Computed values

Task: estimate the r2SCAN on r2SCAN+rVV10 geometries result for a Mo atom (in Cl4Mo; bonded to 4 Cl, and to 2 Ru and Al of the surface) of reacted MoCl5 (split into Cl4Mo (on Al and Ru) and Cl (on Al and Ru)) on bare RuAl(110) (coverage 1.00 per nm²) (remark: other products may be lower).
Answer: ground-state q_Bader(Mo) 1.31 e, final-state Bader charge of Mo, including the core-hole charge 0.88 e, on-site spin magnetic moment μ_s of Mo (ground state, no core hole) 1.01 μB, local spin moment m_s(Mo) with the core hole present 0.00 μB and increase in the adsorbate's Bader electron population with the core hole (an overestimate of the charge transfer) 1.28

Q: What does r2SCAN on r2SCAN+rVV10 geometries give for a surface Mo atom (bonded to 10 Mo, and to Al of the adsorbate; level with the adsorbate-free surface's top heavy atom; one of 3 alike) beside the adsorbed product of the step AlMe* → Al* + Me* (earlier: AlMe3 monomer dissociates at its bond to Me, then the fragment gives Me to the face) on Mo(110) (clean surface) (θ = 0.89 nm⁻²) (remark: the product may have lower forms)?
A: The ground-state q_Bader(Mo) is -0.33 e, the final-state Bader charge of Mo, including the core-hole charge is -0.78 e and the peak-to-peak variation of the initial-state molybdenum 3d5/2 shift among like atoms is 0.22 eV.